Simulation summary

formula & symmetry & system & method & remark & result \\
\hline
anatase TiO$_{2}$ co-doped with 2 La on Ti and 2 F on O sites per 8 formula units & - & energetically most favorable arrangement found, stress-free (P$\bar{1}$), referred to the ideal anatase cell with a ≤ b & r²SCAN+rVV10 & not checked against measurements; the anatase cell is partly reconstructed & lattice parameter along the a axis 3.741 Å; b lattice parameter 3.779 Å; c-axis lattice constant 11.052 Å; V$_{f}$.u. 38.65 Å³; max(abs(α − 90°), abs(β − 90°), abs(γ − 90°)) 8.1 deg \\
amorphous InGaZnO4 (cooled at 270 K/ps) & - & In atom (with a share of the trapped electrons; neighbours O at 2.14, 2.24, 2.25 and 2.48 Å; nearest metal In at 2.86 Å; 1.78 Å from the defect) at an O vacancy holding one H (charge -1; as H on metal; the missing O was bonded to 2 In and 1 Ga; nearest metals In at 1.8 Å, Ga at 2.1 Å, In at 2.4 Å, In at 3.5 Å and Ga at 3.5 Å) & r²SCAN ΔSCF & not checked against measurements; a learned potential made the glass; it may ionize in a larger cell; metals trap two of the electrons, and in HSE06 such forms are almost never as stable as charge +1; without the cell's charged background, about 0.2 eV higher per unit of positive charge & In 3d XPS binding energy shift vs. the mean over In atoms in the defect-free film -0.65 eV \\
diamond cubic Si & #227 & (Zn$_{\mathrm{Si}}$–Zn$_{\mathrm{Si}}$) defect complex, charge +1, spin 1/2, about C2h symmetry, nucleus: Si with 4 Si at 2.35 to 2.36 Å, 3.82 Å from the atom with the most spin, mean of 2 alike & hybrid DFT (HSE06) & probably depends on the cell's size; sensitive to the k-mesh; the isotropic part lacks core polarization & ²⁹Si a$_{iso}$ -3.45 MHz; ²⁹Si dipolar hyperfine coupling T (A∥ = a$_{iso}$ + 2T) -2.41 MHz \\
zinc-blende GeSi & F-43m & interstitial H, ordered model, charge +1 & hybrid DFT (HSE06) & - & nearest-neighbor H–Si distance 1.56 Å; nearest-neighbor H–Ge distance 1.68 Å; interatomic distance r between H and its 2nd–4th closest Ge atoms 3.09 Å; interatomic distance r between H and its 2nd–4th closest Si atoms 3.14 Å \\
Si dangling bond (backed by three O) with added NH2 near the interface of SiO2 on Si(001) & - & 3.1 angstroms inside the SiO$_{2}$ (amorphous) from interface 1 & HISS & one site in one model; shallow levels aren't counted; a lower structure may be missing & stable charge q for E$_{V}$ ≤ E$_{F}$ ≤ E$_{C}$ of Si 0.00 e \\
pristine ruthenium (0001) substrate & - & C atom (bonded to H, 2 C and Ru; one of 6 alike) of intact adsorbed RuCp2, coverage 0.99 × 10¹⁴ cm⁻² & r²SCAN on r²SCAN+rVV10 geometries & partly dissociated, with a bond stretched by over 18%; at best metastable, as a reacted form is lower & ground-state partial charge on C from Bader analysis -0.11 e; Bader charge of C with the core hole (hole charge included) -1.20 e; adsorbate Bader electron gain in the core-hole state (overstates charge transfer) 0.87 \\
Ni$_{2}$CaP$_{2}$ & #139 & - & DFT (PBEsol) & not checked against measurements & electron-phonon coupling strength λ 0.250; transport electron-phonon coupling constant λ$_{tr}$ along a 0.307; λ$_{tr}$,c 0.224; Allen-Dynes logarithmic average phonon frequency 22.9 meV \\
the reaction SiH2N(C(CH3)(NCH3))(CH3)* → Me-amd* + SiH2* on CoSi(100) & - & Me-amd: N,N'-dimethylacetamidinate & non-spin-polarized r²SCAN+rVV10//rev-vdW-DF2 & the same calculation in rev-vdW-DF2 missed its lab check; these minima needn't be the lowest & ΔE‡_fwd relative to the local minimum adjoining the TS on the reactant side 0.094 eV; reverse activation barrier from the local minimum immediately after the transition state 0.159 eV \\
HfO$_{2}$ & #29 & (N$_{\mathrm{O}}$–H$_{\mathrm{i}}$) defect complex, charge -2, at a 4-fold site of O, C1 symmetry, local vibrational mode: the 3rd highest of 3 & DFT (r2SCAN) & - & harmonic vibrational frequency 1105 1/cm; ω$_{harm}$ (defect H → D) 838 1/cm \\
dissociative ionization of gas-phase CH$_{2}$FCl by electron impact to give CH$_{2}$Cl⁺ + F + 2e⁻ & - & - & CCSD(T)//ωB97X-D3(BJ) & - & 0 K thermochemical limit for the reaction 13.36 eV \\
BPSG with an atomic ratio B:P:Si = 3:2:14 (modeled as Si$_{28}$B$_{6}$P$_{4}$O$_{75}$) & - & reaction P=O + NH3 → P(NH2)-OH of one molecule with one P=O bond, at one representative 1.45 Å bond, attacked P with P–O bond lengths of 1.45, 1.56, 1.57 and 1.58 Å, double-bonded O bound to 1 P & r²SCAN+rVV10 & barely checked against measurements; the glass is a bond-switching model; probably about 0.2 eV too low, to judge by coupled cluster on molecules & TS energy (relative to the isolated molecule and bare glass) 1.31 eV; activation energy E$_{a}$ from the lowest-energy pre-reaction state at the bond 1.73 eV \\
gas-phase ion-pair formation e⁻ + Mo(CNMe) → Mo⁺ + CNMe⁻ (as loosely held pieces) + e⁻ & - & CNMe: methyl isocyanide & PBE0-D3(BJ)//ωB97X-D3(BJ) & not checked against measurements; a ground state's spin is unsure & 0 K thermochemical limit for the reaction 8.31 eV \\
bare rhenium (0001) facet & - & etch step XeF2(g) → F (on 1 Re) + XeF (on 3 Re) (XeF2 breaking its Xe-F bond), simulation cell with a 1.05 nm² cross-section parallel to the surface & RPBE//r²SCAN+rVV10 & not checked against measurements & energy change from the separated reactants to the product -1.84 eV \\
isolated neutral Mg–Pb atom pair & - & in the lowest electronic state located & scalar-relativistic r²SCAN & - & energy of the next electron configuration found above the lowest at 1.4 Å separation 0.27 eV; energy of the next electron configuration found above the lowest at 1.5 Å separation 0.42 eV; energy of the next electron configuration found above the lowest at 1.6 Å separation 0.59 eV; energy of the next electron configuration found above the lowest at 1.8 Å separation 0.97 eV; energy of the next electron configuration found above the lowest at 2.6 Å separation 0.94 eV \\
MeOH adsorbed on a free monolayer of MoS2 & - & coverage 0.72 × 10¹⁴ cm⁻², molecular state & RPA+rSE@PBEsol//r²SCAN+rVV10 & not checked against measurements & binding energy to the surface (negative if bound) -0.24 eV \\
perovskite SrTiO$_{3}$/SrHfO$_{3}$ (111) superlattice & - & alternating 1 and 3 cation layers, zero stress, space group P21/c, pseudocubic axes with a ≤ b ≤ c & DFT (PBEsol) & the same calculation in r2SCAN+rVV10 missed its lab check; omits the quantum motion that keeps real SrTiO3 non-polar & frequency of the soft mode polarized along a 125 1/cm; soft phonon frequency for polarization along b 97 1/cm; c-axis soft-mode frequency 97 1/cm; proportion of the ionic dielectric response along a arising from the soft phonon 0.18; soft-mode share of the b-axis lattice permittivity 0.10; ratio of the soft-mode dielectric strength to the ionic permittivity along c 0.10 \\
zinc-blende InAs & F-43m & F on As's site, neutral, F relaxed off the site, like an interstitial beside a vacancy, 1e20 defects/cm³ & HSE06 (partly with r²SCAN force constants) + T-matrix and Boltzmann transport & the same calculation in r2SCAN missed its lab check; rough, as a distortion around the defect is nearly unstable & mean phonon relaxation rate due to defect scattering at 0.5 THz 0.46 ns⁻¹; mean phonon relaxation rate due to defect scattering at 1 THz 22 ns⁻¹; mean phonon relaxation rate due to defect scattering at 1.5 THz 55 ns⁻¹; mean phonon relaxation rate due to defect scattering at 2 THz 77 ns⁻¹ \\
sigma-5 (310)[001] symmetric tilt grain boundary in fcc Rh with C impurity & - & lowest-energy interstitial site, one solute atom per 0.91 nm² & DFT (r2SCAN) & this method missed its lab check & segregation energy relative to an interstitial site in bulk Rh (negative = favorable segregation) -0.87 eV \\
SnNb3S6 & P63/mcm & r2SCAN structure & r²SCAN+SOC + Boltzmann transport with a constant mean free path & the same calculation in r2SCAN missed its lab check; so anisotropic that a polycrystal's value can lie far from the mean; numerically unsure, as it hardly conducts in one direction & Hall carrier density at 295 K from the absolute value of the average Hall coefficient 0.389 ×10²² cm⁻³ \\
the gas-phase dissociative electron attachment e⁻ + P(O)H → PH⁻ + O & - & - & CCSD(T)//ωB97X-D3(BJ) & not checked against measurements & 0 K thermochemical limit for the reaction 4.83 eV \\
the gas-phase ion-pair formation e⁻ + HCS → CS⁺ + H⁻ + e⁻ & - & - & ωB97M-V//ωB97X-D3(BJ) & not checked against measurements & 0 K thermochemical limit for the reaction 12.85 eV \\
gaseous [ZnBr2]2 & - & name: zinc dibromide dimer & binary-encounter-Bethe (BEB) theory on Hartree-Fock orbitals with an ωB97M-V threshold & not checked against measurements & total electron-impact ionization cross section at 100 eV 18.6 Å²; total electron-impact ionization cross section at 200 eV 14.7 Å²; total electron-impact ionization cross section at 500 eV 8.91 Å²; total electron-impact ionization cross section at 1000 eV 5.56 Å² \\
Al$_{0.75}$Sc$_{0.25}$N (wurtzite), Ca content 4.17% and Hf content 4.17% of cation sites & - & fully relaxed, single Al$_{32}$Sc$_{12}$Hf$_{2}$Ca$_{2}$N$_{48}$ SQS & DFT-LDA & - & open-circuit LA velocity along c, v$_{L}$^D 8.30 km s⁻¹ \\
GaN (wurtzite), Sr content 8.33% and Ge content 8.33% of cation sites & - & fully relaxed, single Ga$_{40}$Sr$_{4}$Ge$_{4}$N$_{48}$ SQS & DFT (PBEsol) & not checked against measurements & k_t² 2.2 % \\
the gas-phase dissociative ionization e⁻ + WF2Cl → WFCl⁺ + F + 2 e⁻ & - & - & PBE0-D3(BJ)//ωB97X-D3(BJ) & not checked against measurements & 0 K thermochemical limit for the reaction 13.72 eV \\
polar orthorhombic (Pca21) Hf0.5Zr0.5O2 with Y on 6.25% of the cation sites, Sc on 6.25% of the cation sites and compensating vacancies on 3.12% of the O sites & - & stress-free, one quasi-random Hf14Zr14Y2Sc2O62 cell & DFT (PBEsol) & the polar phase is strongly distorted & mean static dielectric constant at fixed strain 39.4; clamped static relative permittivity along a (long axis) 22.6; ε$_{22}$^S (static) 34.6; κ along the polar axis c (static, fixed strain) 61.1 \\
Y-substituted wurtzite GaN (33.3% cation-site substitution) & - & (0001) film, ε$_{xx}$ = ε$_{yy}$ = -1%, single SQS cell (Ga$_{32}$Y$_{16}$N$_{48}$) & HSE06 on r²SCAN+rVV10 geometries & this method missed its lab check & theoretical E$_{g}$ (counting any defect levels) 3.12 eV \\
decomposition of surface-bound SiF$_{3}$N(CH$_{3}$)$_{2}$ to surface-bound N(CH$_{3}$)$_{2}$ and SiF$_{3}$ on silicon-terminated NbSi$_{2}$(10$\bar{1}$2) & - & - & optB88-vdW//rev-vdW-DF2 & the same calculation in rev-vdW-DF2 missed its lab check; DFT didn't follow the whole path & E$_{TS}$ − E$_{IS}$, with the adsorbed reactant as initial state 0.61 eV; apparent activation barrier, referenced to the gas-phase reactant -0.04 eV \\
L12 Pt$_{3}$Y & #221 & DFT-r2SCAN optimised crystal structure & r²SCAN + Boltzmann transport with a constant mean free path & this method missed its lab check & normal Hall coefficient at 295 K (low field, negative for n-type conduction) 3.05 ×10⁻¹⁰ m³/C \\
interstitial Al in amorphous La$_{2}$Si$_{2}$O$_{7}$ & - & charge state +1, averaged over cells & PBEsol on r²SCAN geometries & not checked against measurements; a learned potential made the glass; a saddle is unconfirmed; a lower path may be missing & barrier for 10 Å migration out of its deepest site 3.47 eV \\
clean (110) surface of tungsten & - & MoCl5 adsorbed on a full inhibitor layer of benzaldehyde (bound by benzaldehyde → C7H5O* + ½ H2; 2.0 per nm²), less one molecule per cell,, lateral cell area 1.48 nm², under 10 Pa of gas & transition-state theory on r²SCAN+rVV10 & not checked against measurements; with estimated vibrations & log10 of the equilibrium fractional coverage by the intact molecule at 400 °C, ignoring reactions 0.0 \\
MgSiO$_{3}$ (amorphous) & - & one H2 molecule, single-cell bottleneck in a ring containing 4 magnesium, 1 silicon and 5 oxygen atoms, center-to-nearest-atom distance 1.81 Å in the pristine glass, closest approach 1.87 Å between H and O & rev-vdW-DF2 on r²SCAN+rVV10 geometries & not checked against measurements; a learned potential made the glass; bonds of the glass change; counted from a lower form of the glass & activation energy for permeation, from the gas phase to the top of the easiest path through the glass 1.07 eV; energy barrier for diffusion along the easiest path through the glass (highest point minus lowest-energy site) 1.16 eV \\